Computed values

1. cubic Nd4CuTe3 in Pm-3m: r²SCAN (remark: 4f moments left out; the magnetic order is undecided) max. atomic moment 0.14 Bohr magnetons, net magnetization 0.05 T, magnitude of the spin polarisation P at the Fermi energy 38 %, E(lowest non-FM order) − E(FM) 3 meV per magnetic atom
2. Ir$_{3}$O$_{8}$Sr$_{2}$ in R-3m: HSE max. atomic moment 0.50 Bohr magnetons, net magnetization 0.00 T, E(lowest non-FM order) − E(FM) -41 meV per magnetic atom
3. Co$_{3}$Ru in Fm-3m: r²SCAN max. atomic moment 2.18 Bohr magnetons, net magnetization 1.84 T, magnitude of the spin polarisation P at the Fermi energy 74 %, E(lowest non-FM order) − E(FM) 200 meV per magnetic atom
4. AuCs$_{2}$K$_{2}$ in P4/mmm: r2SCAN+rVV10 (remark: the magnetic order is undecided) max. atomic moment 0.02 Bohr magnetons, net magnetization 0.01 T, magnitude of the spin polarisation P at the Fermi energy 19 %
5. LaO$_{4}$U in Fddd: r²SCAN (remark: the magnetic order is undecided) max. atomic moment 0.89 Bohr magnetons, net magnetization 0.14 T, E(lowest non-FM order) − E(FM) 0.0 meV per magnetic atom
6. Zr3Al2 in P42/mnm: r²SCAN (remark: the magnetic order is undecided) max. atomic moment 0.09 Bohr magnetons, net magnetization 0.03 T, magnitude of the spin polarisation P at the Fermi energy 8 %, E(lowest non-FM order) − E(FM) 1 meV per magnetic atom
7. Co$_{3}$Si$_{2}$U in C2/m: r2SCAN+rVV10 (remark: the magnetic order is undecided) max. atomic moment 1.76 Bohr magnetons, net magnetization 0.15 T, magnitude of the spin polarisation P at the Fermi energy 12 %
8. BiOSc$_{3}$ in Pm-3m: r2SCAN+rVV10 (remark: the magnetic order is undecided) max. atomic moment 0.31 Bohr magnetons, net magnetization 0.27 T, magnitude of the spin polarisation P at the Fermi energy 28 %, E(lowest non-FM order) − E(FM) 4 meV per magnetic atom
9. CrN$_{16}$Ti$_{15}$ in Im-3m: GGA-PBEsol max. atomic moment 1.70 Bohr magnetons, net magnetization 0.00 T, magnitude of the spin polarisation P at the Fermi energy 0.00 %, E(lowest non-FM order) − E(FM) -14 meV per magnetic atom
10. GdPdAl in P-62m: r²SCAN (remark: the magnetic order is undecided) max. atomic moment 7.12 Bohr magnetons, net magnetization 1.42 T, magnitude of the spin polarisation P at the Fermi energy 6 %, E(lowest non-FM order) − E(FM) 1 meV per magnetic atom
11. Ba$_{9}$Ca$_{17}$O$_{27}$V in P3m1: r2SCAN0 (remark: the magnetic order is undecided) max. atomic moment 2.37 Bohr magnetons, net magnetization 0.04 T
12. RhSi$_{2}$Y$_{2}$ in C2/m: r²SCAN max. atomic moment 0.17 Bohr magnetons, net magnetization 0.07 T, magnitude of the spin polarisation P at the Fermi energy 29 %